According to r2SCAN+rVV10, Nb3TeI7 (space group P3m1) has a crystallographic density D_x of 6.07 g cm⁻³, an energy relative to the most stable decomposition products of -40 meV per atom and a cohesive energy of the solid of 3.67 eV per atom. According to HSE06, Cs2In2(Te4O10)(TeO3)2 (space group P-1) has a formation enthalpy of -1.25 eV per atom. At the r²SCAN level, KTl2GaF6 (space group Fm-3m) shows a magnetic moment of 0.00 μ_B/atom. According to r2SCAN+rVV10, YZrSb (space group P4/nmm) (remark: the magnetic order is undecided) has a maximum local magnetic moment of 0.14 μB, a magnetisation μ_0M of 0.08 T, an absolute value of the spin polarization at E_F of 24 % and a ferromagnetic stabilization energy relative to the lowest competing magnetic order of 3 meV per magnetic atom. At the HSE06 level, Sr2RhSbO6 (space group R-3) shows a calculated minimum direct energy gap of 2.00 eV. At the r2SCAN, for the best-conducting or the mean polarisation level, YNiAl4Ge2 (space group R-3m) (wavelength: 633, thickness: 10) shows a lowest plasmon resonance energy (max-conductivity or avg. polarization) of 15.89 eV. At the r²SCAN level, NaBiS2 (space group C2/c) shows a formation enthalpy of -0.86 eV per atom. According to r2SCAN+D4, Lu2(CN2)Cl4 (space group C2/m) has a mean atomic volume of 25.9 Å³/atom. According to phonons alone in r2SCAN, at 300 K, TiTc2Si6 (space group I4/mmm) has an electron λ_mfp (300 K, r2SCAN) of 4.1 nm. At the r²SCAN level, Ag3PS4 (space group Pmn2_1) shows a crystallographic density D_x of 4.67 g cm⁻³, an energy relative to the most stable decomposition products of -21 meV per atom and a cohesive energy of the solid of 3.24 eV per atom. According to DD-RSH-CAM with spin-orbit coupling, zinc-blende ZnSe has a calculated excess of the smallest direct bandgap over the fundamental bandgap at the DD-RSH-CAM level of 0.00 eV. At the r²SCAN level, BaPtC3 (space group P6/mmm) shows a mean atomic volume of 16.3 Å³/atom. According to r2SCAN+D4, 2H-WTe2 (space group P6_3/mmc) has a crystallographic density D_x of 9.38 g cm⁻³ and an energy relative to the most stable decomposition products of 31 meV per atom. In the lab, WTe2 (orthorhombic, Pmn21) shows a density of 9.43 g/cm³ (298 K). At the r²SCAN level, C15 ScAl2 (space group Fd-3m) shows a Q_LSP (−ε′/ε″) at 250 nm of 0.56, a reflectance at 250 nm of 56 %, a daylight transmittance at a film thickness of 10 nm of 16 % and a difference in %R between polarizations (λ = 250 nm) of 0 points. At the r²SCAN level, Li3Ca2Cl7 (space group P-1) shows an electronic part of the relative permittivity (ε_el) of 2.71. According to r²SCAN, Li2CaBi2 (space group I4/mmm) has a formation enthalpy of -0.68 eV per atom. According to PBE, Hf2TaN4 (space group Cmmm) has a formation enthalpy of -1.36 eV per atom. According to PBEsol, quasi-harmonic to first order, Cr4AlB4 (space group Immm) has an orientationally averaged linear TEC α at T = 300 K (GGA-PBEsol) of 6.1 ×10⁻⁶ K⁻¹, a mean linear CTE (300–1000 K, PBEsol) of 7.9 ×10⁻⁶ K⁻¹, an average Grüneisen parameter at 300 K (PBEsol) of 1.48 and a PBEsol thermal pressure coefficient at 300 K of 4.81 MPa/K. At the r²SCAN level, LiCu3S8 (space group R-3) shows a formation enthalpy of -0.30 eV per atom. According to r2SCAN+rVV10, Cd2GeTe4 (space group I-42m) has a crystallographic density D_x of 5.57 g cm⁻³ and a cohesive energy of the solid of 2.68 eV per atom. According to r2SCAN+rVV10, SrI2 (space group Pnnm) (temperature: 300) has a Γ_4ph/Γ_total of heat-carrying phonons at 300 K (r2SCAN, BTE) of 29 % and a phonon mean free path at 50% cumulative lattice thermal conductivity at 300 K (BTE, r2SCAN) of 3.5 nm. At the r2SCAN+D4 level, RhSe3 (space group C2/m) shows a magnetic moment of 0.00 μ_B/atom. At the r2SCAN+rVV10 level, TlSnTe2 (space group R-3m) shows a mean atomic volume of 32.2 Å³/atom. According to r²SCAN, beta-NaFeO2-type LiInS2 has a maximum thickness-extensional electromechanical coupling k_t² of 2.7 %, a largest d_33 over all crystal orientations of 7.8 pC/N, a maximum longitudinal piezoelectric stress coefficient of 0.37 C m⁻², a maximum effective transverse piezoelectric coefficient e31,f of 0.33 C m⁻², a maximum longitudinal piezoelectric voltage coefficient of 105.0 mV m/N and a maximum energy harvesting figure of merit e31,f²/ε of 1.5 GPa. At the r²SCAN level, TcIr3PtBe3 (space group P4mm) shows a crystallographic density D_x of 15.85 g cm⁻³, an energy relative to the most stable decomposition products of 16 meV per atom, a cohesive energy of the solid of 6.17 eV per atom and a N(E_F) of 0.34 per eV per atom. According to r²SCAN, LiBeSb (space group F-43m) has a max(m_e*, m_h*) over all directions of 0.31 m_0. At the rev-vdW-DF2 level, LiZr2N2Br2 (space group R-3m) shows a formation enthalpy of -1.60 eV per atom. According to HSE06, CdIn2Se4 (space group I-42m) has a magnetic moment of 0.00 μ_B/atom. According to r²SCAN, KMn2SbSe (space group I4mm) has a crystallographic density D_x of 4.33 g cm⁻³, an energy relative to the most stable decomposition products of -11 meV per atom and a cohesive energy of the solid of 3.24 eV per atom. According to r2SCAN+rVV10, BaAg2Se2 (space group P-3m1) has a m_h* along the heaviest direction of 1.04 m_0, a separation ΔE between the top valence band and the next lower band at the hole band edge of 0.00 eV, a closest approach in energy of the next band to the lowest conduction band in the vicinity of the CBM of 1.40 eV, a smallest energy separation to the next band among states near the valence band maximum of 0.00 eV, a splitting between the spin-up and spin-down conduction band minima of 0.00 eV and an energy separation between the VBM and the opposite-spin valence band edge of 0.00 eV. At the HSE06 level, K2WSe4 (space group Pnma) shows a magnetic moment of 0.00 μ_B/atom. At the r²SCAN level, Zn(HCO2)(OH) (space group Cc) shows a magnetic moment of 0.00 μ_B/atom.